Computed values

crystal; symmetry; system; theory; remark; result
TaPtAl; F-43m, No. 216; -3.6% strain applied along the [110] axis; PBEsol on HSE06 bands + SOC; -; "orientation-averaged mobility of holes at 300 K 1098 cm² V⁻¹ s⁻¹; longitudinal hole mobility μh (along the stress, T = 300 K) 963.9 cm² V⁻¹ s⁻¹; mean transverse hole mobility μh (⊥ loading axis, T = 300 K) 1166 cm² V⁻¹ s⁻¹"
Ni2Al3In; Pn-3m; -; HSE06; doubtful; electronic density of states near the Fermi level (within about 0.4 eV) 0.313 states/eV per atom
MgHfSiO5; Cc, No. 9; -; vdW-DF-C09; -; atomic volume 12 A^3/atom
In5Al2As4P3; R3m, No. 160; -; SevenNet-l3i5 (machine-learned potential); -; lowest zone-center optical phonon frequency (negative if imaginary) 28.46 cm^-1
MgCdZnS3; R3m, No. 160; -; PBEsol; -; "lowest zone-center optical phonon frequency (negative if imaginary) 43.68 cm^-1; direction-averaged optical dielectric constant 5.420; average κL at 300 K 8.379 W/m·K; phonon thermal conductivity perpendicular to the c-axis at 300 K 9.623 W/m·K; phonon thermal conductivity along the c-axis at 300 K 5.891 W/m·K; isotropic average of the lattice thermal conductivity tensor at 300 K in the absence of isotopic disorder 8.681 W/m·K"
TaAs; I41md; at 4 GPa; PBEsol; -; atomic volume 17 A^3/atom
Cd3SeTe2; Imm2, No. 44; -; r2SCAN; -; atomic volume 33 A^3/atom
ZnCd5O6; P31m, No. 157; -; SevenNet-0+D3(BJ) (machine-learned potential); -; ΔHf -1.1 eV per atom